## RuW$_{6}$C$_{7}$ [P-6]
r2SCAN meta-GGA results
first-step nickel uptake by weight of starting material: 109.4 %